Computed values

Compound  Space group  Case  Method  PAW-sphere p spin population of the atom [electrons]
beta-Si3N4  P63/m, hexagonal  nitrogen-site vacancy neighboring hydrogen in an interstitial position, charge -3, spin 1/2, on the N site with 3 Si at a mean 1.74 Å, about Cs symmetry, nucleus: N with 3 Si at 1.71 to 1.83 Å, 3.63 Å from the atom with the most spin, mean of 2 alike  hybrid DFT (HSE06)  0.016